Computed values

[r2SCAN meta-GGA] MgCd2Zn2HgO6 (Cm) (remark: doubtful: it includes the strain energy of another functional's geometry): ΔE_mix vs. Cm MgCd2Zn3O6 and Cm MgCd2Hg3O6 = 1.086 meV atom⁻¹